## monoclinic HfO2 [P21/c], Lu on Hf's site next to Ta on Hf's site, charge -1, spin 1/2, about C1 symmetry, nucleus: Hf with 7 O at 2.04 to 2.24 Å, 3.41 Å from the atom with the most spin
HSE06 results
remark: hardly checked against measurements for such a metal; the isotropic part lacks core polarization
isotropic hyperfine coupling constant of ¹⁷⁷Hf: 20.9 MHz
¹⁷⁷Hf anisotropic hyperfine parameter b (A∥ = a + 2b): -0.38 MHz

## ordered Hf0.5Zr0.5O2 [No. 7], Si substitutional on Hf complexed with the O vacancy, polar orthorhombic phase, Hf and Zr in alternate (001) planes, charge +1, spin 1/2, on the O site with 2 Hf and 2 Zr at a mean 2.19 Å, about C1 symmetry, nucleus: Hf with 6 O at 2.02 to 2.28 Å, with the most spin
DD-PBE0 on HSE06 geometries results
remark: hardly checked against measurements for such a metal; this charge is never the stable one; the isotropic part lacks core polarization
isotropic hyperfine coupling constant of ¹⁷⁷Hf: 130 MHz
¹⁷⁷Hf anisotropic hyperfine parameter b (A∥ = a + 2b): 10.9 MHz